According to MACE-MPA-0 (machine-learned potential), YScIn2N4 (#10) (+0.5% uniaxial deformation along [100]) has a V/N of 13.1 Å^3/atom.